{"formula": "hexagonal Ca3PdIn3Ge2", "sg": "P-62m", "case": "(10-10) surface, 12.6-Å-thick slab", "xc": "GAM", "remark": "doubtful: it includes the strain energy of another functional's geometry", "surface energy [J/m²]": 0.65}
{"formula": "wolframite-type FeMoO4", "sg": "P2/c", "xc": "r2SCAN meta-GGA", "density of states within about 0.4 eV of the Fermi level [states/eV per atom]": 0.423, "spin polarisation near the Fermi level [%]": -99.62, "largest spin moment on one atom [μB]": 3.748}
{"formula": "orthorhombic SrZn3", "sg": "Pmmn", "case": "(100) surface, 8.6-Å-thick slab", "xc": "r²SCAN+SOC", "surface energy [J/m²]": 0.85}
{"formula": "PdAuSb2", "case": "slab cut parallel to the (10-10) plane, ≈15 Å thick, Sb → Sn substitution at the outermost Sb sites", "xc": "optB86b-vdW", "work function [eV]": 4.39}
{"formula": "tetragonal Ca2LaAlN", "sg": "P4/mmm", "case": "neutral antisite lanthanum on the aluminum sublattice, 30-atom supercell, referenced to the pure elements", "xc": "DFT (PBEsol)", "defect formation energy [eV]": 2.04}
{"formula": "cubic MgLaCdIn", "sg": "F-43m", "xc": "PET-MAD-S 1.6 (machine-learned potential)", "volume [Å³ per atom]": 25.5}
{"formula": "tetragonal Ca3Pd2Au", "sg": "P4/mmm", "case": "(110) surface, 9.9-Å-thick slab", "xc": "HSE06 hybrid DFT", "calculated band gap [eV]": 0.00}
{"formula": "NiSi2", "sg": "Fm-3m", "case": "Pb substituting for Ni, 1 in 16", "xc": "r2SCAN meta-GGA", "substitution energy [eV]": 6.74}
{"formula": "tetragonal ordered In0.6Ga0.4Te", "sg": "I4/mmm", "xc": "PET-OMat-S (machine-learned potential)", "volume [Å³ per atom]": 29.3}
{"formula": "BeCN2", "sg": "I-4m2", "case": "(100) surface, 8.9 Å film", "xc": "r2SCAN meta-GGA", "electron affinity [eV]": 1.89}
{"formula": "Pd9CuBi2", "sg": "P4/mmm", "case": "Co substituting for Pd (site 4 of 4), 1 in 18", "xc": "DFT (PBEsol)", "density of states within about 0.4 eV of the Fermi level [states/eV per atom]": 0.687, "spin polarisation near the Fermi level [%]": -24.00, "net spin moment of the cell [μB]": 2.701, "largest spin moment on one atom [μB]": 1.865}
{"formula": "Rh5Co", "sg": "P-3m1", "xc": "DFT (PBEsol)", "energy of formation [eV per atom]": 0.03}
{"formula": "triclinic ordered Li2Sn0.5Si0.5S3", "sg": "P1", "xc": "HSE06 hybrid DFT", "mean distance from Sn to its 4 nearest neighbours [Å]": 2.405}
{"formula": "monoclinic ordered Cd0.5Zn0.5S0.25Te0.75", "sg": "Pm", "case": "zinc-site aluminum (next to 4 Te), sublattice concentration 1/8", "xc": "r2SCAN meta-GGA", "calculated widest gap near the Fermi level [eV]": 1.303, "calculated gap between filled and empty levels [eV]": 0.000}
{"formula": "rhombohedral MgCd2Sn2Se5", "sg": "R3m", "xc": "MACE-MPA-0 (machine-learned potential)", "shear modulus (Hill average) [GPa]": 21.45, "Young's modulus (Hill average) [GPa]": 56.68, "elastic constant C11 [GPa]": 77.47, "elastic constant C12 [GPa]": 37.98, "elastic constant C13 [GPa]": 40.40, "elastic constant C33 [GPa]": 84.12}
{"formula": "Cu3Sn", "sg": "P63/mmc", "case": "Ta substituting for Cu, 1 in 18", "xc": "r2SCAN meta-GGA", "density of states within about 0.4 eV of the Fermi level [states/eV per atom]": 0.316}
{"formula": "hexagonal Nb3S4", "sg": "P63/m", "case": "niobium-site zirconium, sublattice concentration 1/12", "xc": "r²SCAN+rVV10", "substitution energy [eV]": -1.09}
{"formula": "trigonal SrRh2O6", "sg": "P-31m", "xc": "MS-B86bl", "density of states within about 0.4 eV of the Fermi level [states/eV per atom]": 0.471, "spin polarisation near the Fermi level [%]": -41.37, "largest spin moment on one atom [μB]": 0.951}
{"formula": "monoclinic Mo2Rh2Pt5", "sg": "C2/m", "case": "(100) surface, 8.2-Å-thick slab", "xc": "TASK", "calculated band gap [eV]": 0.00}
{"formula": "Ba3IrO6", "case": "slab cut parallel to the (010) plane, ~12 Å thick, indexed on the ordered crystal's axes, outermost O replaced by S", "xc": "DFT (PBEsol)", "mean distance to the nearest neighbour [Å]": 2.151, "height between the outermost atoms [Å]": 13.06, "distance from a replaced site to the nearest atom of the rest of the film [Å]": 2.350}
{"formula": "monoclinic ordered InGaS1.5Se1.5", "sg": "C2", "xc": "PET-OMAD-S (machine-learned potential)", "bulk modulus [GPa]": 73}
{"formula": "Pt5SnSb", "sg": "P4/mmm", "xc": "r²SCAN-L", "density of states within about 0.4 eV of the Fermi level [states/eV per atom]": 0.389}
{"formula": "Co2PtCu4Al3", "sg": "P3m1", "case": "neutral Co vacancy (11-fold site), 30-atom cell", "xc": "r²SCAN+rVV10", "density of states within about 0.4 eV of the Fermi level [states/eV per atom]": 0.459, "spin polarisation near the Fermi level [%]": -23.55, "net spin moment of the cell [μB]": 8.509, "largest spin moment on one atom [μB]": 1.854}
{"formula": "tetragonal SrMn2C2", "sg": "I4/mmm", "case": "(100) surface, 7.1-Å-thick slab", "xc": "optB88-vdW", "density of states within about 0.2 eV of the Fermi level [states/eV per atom]": 0.777, "spin polarisation near the Fermi level [%]": -32.46, "largest spin moment on one atom [μB]": 2.208}